DFT results

r2SCAN run on Mo2RhNi (space group I4/mmm) (remark: doubtful: the average over energy may be far from the value at the Fermi level itself, and can even change the other way) finished: D(E) averaged from about 0.2 eV below to about 0.2 eV above E_F = 0.909 states/eV per atom, Fermi velocity averaged over the Fermi surface = 3.797 10⁵ m/s
r2SCAN run on SrCo₃Ga₂ (space group P6/mmm), lattice parameters set to SrIr₃Ga₂ values finished: D(E) averaged from about 0.2 eV below to about 0.2 eV above E_F = 0.619 states/eV per atom, electron spin polarization in an energy window around E_F = -60.99 %, maximum site-projected spin moment = 1.747 Bohr magnetons
PBEsol run on Ag₃BiS₄ (space group C2/m), lattice parameters set to Ag₃BiSe₄ values finished: D(E) averaged from about 0.2 eV below to about 0.2 eV above E_F = 0.377 states/eV per atom
r2SCAN-L run on MgScCu₃Ag (space group R3m) finished: D(E) averaged from about 0.2 eV below to about 0.2 eV above E_F = 0.535 states/eV per atom
PBEsol run on LaLu2NO2 (space group P-3m1) finished: D(E) averaged from about 0.2 eV below to about 0.2 eV above E_F = 0.195 states/eV per atom, Hill shear modulus = 116.0 GPa, modulus of elasticity (Hill average) = 280.1 GPa, elastic modulus C11 = 318.7 GPa, elastic modulus C12 = 70.79 GPa, elastic modulus C13 = 96.23 GPa
LDA run on Ti₂Co₂Ag (space group Immm) finished: D(E) averaged from about 0.2 eV below to about 0.2 eV above E_F = 1.178 states/eV per atom, maximum site-projected spin moment = 0.000 Bohr magnetons
LDA run on Zr₂InN (space group R3m) finished: D(E) averaged from about 0.2 eV below to about 0.2 eV above E_F = 0.454 states/eV per atom, Fermi velocity averaged over the Fermi surface = 3.721 10⁵ m/s
HSE06 run on ScZn₂Al (space group P4/mmm) finished: D(E) averaged from about 0.2 eV below to about 0.2 eV above E_F = 0.500 states/eV per atom, Fermi velocity averaged over the Fermi surface = 6.670 10⁵ m/s